With HSE, we obtain for Al on Hf's site in a stack of amorphous HfO2 between TiN(001) electrodes (5.2 Å from the electrode's outer plane at interface 1, in the amorphous HfO2, at a site bonded to 6 O, 8.6×10¹³ per cm²) (remark: one site in one model; a hybrid's energy for a metal is a doubtful reference; not checked against measurements) a defect formation energy with E_F at the electrode's Fermi level, referenced to bulk fcc Al and hcp Hf of 0.43 eV.
Calculations on Ge substituting for Hf in a stack of monoclinic HfO2(010) sandwiched between Mo(110) electrodes with 5.6 extra O atoms/nm² (2.8 Å from the electrode's outer plane at interface 1, at a site bonded to 7 O, 9.4×10¹³ per cm²) with HSE (remark: one site in one model; includes another atom's leaving its site; a hybrid's energy for a metal is a doubtful reference; not checked against measurements) yield a formation energy ΔE_form at μ_e = electrode Fermi energy (reference phases: Ge and HCP Hf) of 5.70 eV.